When Sn8NiCo [C222, orthorhombic] is calculated with MACE-MPA-0 (machine-learned potential), the arithmetic mean of the Voigt and Reuss shear moduli is 23.10 GPa, the modulus of elasticity (Hill average) is 61.63 GPa, the Voigt-Reuss-Hill Poisson ratio ν_VRH is 0.334, the polycrystalline longitudinal sound velocity is 3.464 km s⁻¹, the aggregate shear-wave velocity VS is 1.730 km s⁻¹ and the θD^el is 203.3 K.